Ge [Fd-3m], ordered alloy with Ga on 1 of 16 Ge sites, neutral Ge15Ga cell of symmetry F-43m, in shear on (111) along [11-2], other stresses relaxed by r²SCAN => energy increase ΔE relative to the unsheared crystal at 21% shear strain 100.5 meV/atom, energy increase ΔE relative to the unsheared crystal at 24.5% shear strain 131.5 meV/atom, energy increase ΔE relative to the unsheared crystal at 28% shear strain 163.5 meV/atom, energy increase ΔE relative to the unsheared crystal at 31.5% shear strain 195.8 meV/atom, energy increase ΔE relative to the unsheared crystal at 35% shear strain 227.6 meV/atom